With transition-state theory on HSE06-D3(BJ)//r²SCAN+rVV10, we obtain for HfCl4 adsorbed on a full inhibitor layer of aniline (bound by aniline + OH* → C6H6N* + H2O; 3.6 per nm²), less one molecule per cell, on wurtzite-type CoO(0001) surface with a bridging OH coverage of 5.7 nm⁻² (model of the native oxide of Co) (simulation cell cross-section 1.40 nm²) (remark: not checked against measurements; with estimated vibrations) an Arrhenius Ea for molecular desorption at 250 °C of 2.88 eV, a log10 of the molecular desorption rate constant in s⁻¹ at 150 °C of -16.4, a log10 of the molecular desorption rate constant in s⁻¹ at 250 °C of -9.9 and a log10 of the molecular desorption rate constant in s⁻¹ at 350 °C of -5.4.

With r²SCAN-D4//ωB97X-D3(BJ), we obtain for the gas-phase dissociative ionization e⁻ + VCp → V⁺ + Cp + 2 e⁻ (remark: not checked against measurements) a thermodynamic energy threshold E_thr at 0 K of 10.39 eV.

Calculations on a Ga atom (neighbours O at 1.81, 1.81, 1.87 and 1.99 Å; nearest metal Zn at 2.87 Å; 5.68 Å from the defect) at an O vacancy holding one H (charge 0; as H on metal; the missing O was bonded to 1 Ga and 3 Zn; nearest metals Ga at 1.8 Å, Zn at 1.9 Å, Zn at 2.2 Å, Zn at 2.7 Å and Zn at 3.3 Å) in amorphous multicomponent oxide with In, Ga and Zn cations in a mole ratio of 1:3:6 with LAK on r²SCAN geometries (remark: not checked against measurements; a learned potential made the glass; the isotropic part lacks core polarization; this form is never the stable one in HSE06) yield an isotropic hyperfine parameter for ⁶⁹Ga of 54.0 MHz, a principal value of A(⁶⁹Ga) with the smallest magnitude of 28.0 MHz, a principal value of A(⁶⁹Ga) with the second-largest magnitude of 33.0 MHz and a principal ⁶⁹Ga hyperfine coupling constant of largest magnitude of 99.0 MHz.

With ωB97M-V/SMD//B3LYP-D4 with no outer waters, we obtain for aqueous [MoO2(C4H4O5)(H2O)2] (distorted octahedral, singlet, ligand bound by 1 alcohol O and 1 carboxyl O, protonated at carboxyl O; ligand, in any protonation state: L-malate) a Wiberg bond order from Mo to the ligand's alcohol O of 0.82, a WBI(Mo–O_carboxyl) of 0.34, a WBI(Mo–O_oxo) of 1.75, a lowest Mo–O(H2O) WBI of 0.19 and a greatest Mo–Ow Wiberg index among the water ligands of 0.33.

Calculations on an intermediate complex in the ligand exchange WF₆ + AlH(CH₃)₂ → WHF₅ + Al(CH₃)₂F in the gas phase (singlet, both breaking and forming bonds present) with PBE0-D3(BJ)//ωB97X-D3(BJ) (remark: not checked against measurements) yield a ΔH(298 K) relative to separated reactants of -89.0 kJ mol⁻¹.

Calculations on the reaction Si-N + H2O → Si-OH + H-N of one molecule with one Si-N bond in amorphous SiOCN with 11% H (modelled as Si40O40N18C10H14) (at one 1.73 Å bond picked for a low transition state, with the attacked Si bonded to 2 O, 1 N and 1 C, and the leaving N to 3 Si at angles of 107° and 135° to the bond) with r²SCAN+rVV10 (remark: the glass is a bond-switching model; the attacked bond doesn't fully break) yield a theoretical zone-centre energy gap of the cell at the reaction's saddle point of 4.75 eV and a theoretical cell bandgap at the Γ point after the reaction of 4.83 eV.

Calculations on the reaction O-H* + HfCp(NMe2)3 → O-Hf(C5H5)(NMe2)2* + HNMe2 (HfCp(NMe2)3 = (cyclopentadienyl)tris(dimethylamido)hafnium) at a full inhibitor layer of butyl(dimethylamino)dimethylsilane (bound by SiMe2(nBu)(NMe2) + H* → SiC6H15* + C2H7N; 2.5 per nm²) on amorphous HfO₂ surface with an OH density of 6.7 nm⁻² (A = 1.19 nm², P = 10 Pa) with transition-state theory on r²SCAN+rVV10 (remark: not checked against measurements; from a constrained structure, not a true saddle; one patch of a glass that a learned potential made; the final products' energy is unknown; with estimated vibrations) yield a log10(r_net / s⁻¹) per site at 150 °C, competing reactions neglected of -74.3, a log10(r_net / s⁻¹) per site at 250 °C, competing reactions neglected of -61.4 and a log10(r_net / s⁻¹) per site at 350 °C, competing reactions neglected of -52.7.

With DFT-PBEsol, we obtain for tetragonal (P42/nmc) ZrO2 with Pb on 9.38% of the cation sites and compensating vacancies on 4.69% of the O sites (stress-free, one quasi-random Zr29Pb3O61 cell) (remark: not checked against measurements; the tetragonal cell is distorted, and is tetragonal only on average) a shortest axis of the pseudocubic unit cell of 5.123 Å, an intermediate-length cell edge in the pseudocubic setting of 5.123 Å and a longest pseudocubic lattice parameter of 5.181 Å.

With ωB97X-D3(BJ), we obtain for gaseous H2Se⁺ (doublet, cation of: hydrogen selenide) a Se–H interatomic distance (central atom to ligand) of 1.479 Å and a bond angle ∠(H–Se–H) of 92 degrees.

Calculations on an O atom (neighbours Ga at 1.89 Å (which has 4 O), Ga at 1.92 Å (5 O), Ga at 2.08 Å (5 O), In at 2.30 Å (6 O); 2.45 Å from the defect) at an O vacancy holding two H (charge 0; as two H on metals; the missing O was bonded to 1 In and 2 Ga; nearest metals Ga at 1.9 Å, Ga at 2.0 Å, In at 2.2 Å, In at 3.2 Å and Ga at 3.2 Å) in amorphous ternary oxide containing indium and gallium in a mole ratio of 1 to 1 with LAK on r²SCAN geometries (remark: such values missed their lab check; a learned potential made the glass; the sign means little, as η is near 1) yield a nuclear quadrupole coupling constant C_Q of ¹⁷O of -2.87 MHz and an electric field gradient asymmetry parameter of 0.92.

With DFT-r2SCAN, we obtain for Re on Zr's site in monoclinic ZrO2 (P21/c) (net spin 0 μB at charge -3 and 1 μB at charge -4, in a metastable form at charge -3) (remark: one charge is never the lowest (negative U); a lower electronic state was found; such energies were too low in their lab check) a vertical photoionization energy for electron emission from charge state -4 of 1.73 eV.

With r²SCAN+rVV10//rev-vdW-DF2, we obtain for the reaction Al(Me-amd)(C2H5)* → Al(Me-amd)* + C2H5* on Al-terminated RuAl(100) (Me-amd: N,N'-dimethylacetamidinate) (remark: the same calculation in rev-vdW-DF2 missed its lab check) an ETS − EIS, with the adsorbed reactant as initial state of 1.08 eV.

With B2GP-PLYP-D3(BJ)//ωB97X-D3(BJ), we obtain for the reaction CuCl(PH₃)(g) → Cu(PH₃)(g) + Cl(g) (remark: not checked against measurements) a BDE(0 K) of 5.03 eV.

Calculations on a (001)-oriented ferroelectric KNbO₃ film (P4mm) sandwiched between short-circuited iridium-terminated IrAl(001) electrodes (film: 17 cation layers, termination: KO, electrodes: IrAl (CsCl prototype) strained to the film, model: abrupt single-domain) with r²SCAN+rVV10 (remark: not checked against measurements; the electrode is strained by up to 6.1%; sensitive to the k-mesh; carriers spilled into the film in r2SCAN+rVV10, so barriers and fields reflect a pinned band edge, not the interface) yield an electric displacement D at the film center of 26.7 μC/cm2.

With scalar-relativistic r²SCAN, we obtain for an isolated pair of neutral Tc and Pb atoms (lowest electronic state found, classical scattering by the repulsive part of the potential, Tc striking Pb at rest, by laboratory energy) (remark: not checked against measurements) a nuclear stopping cross-section Sn(E) at E = 147 eV of 368 eV Å², a nuclear stopping cross-section Sn(E) at E = 442 eV of 708 eV Å², a nuclear stopping cross-section Sn(E) at E = 1473 eV of 1350 eV Å² and a nuclear stopping cross-section Sn(E) at E = 4418 eV of 2270 eV Å².

With detailed balance with unit sticking on RPBE//rev-vdW-DF2, we obtain for CH3NCH2 adsorbed on Si-terminated ZrSi2(021) (axes c < a < b) (remark: the same calculation in rev-vdW-DF2 missed its lab check on binding energies) a lg(k_des/s⁻¹) at T = 200 °C of 10.3, a lg(k_des/s⁻¹) at T = 300 °C of 11.7 and a lg(k_des/s⁻¹) at T = 400 °C of 12.6.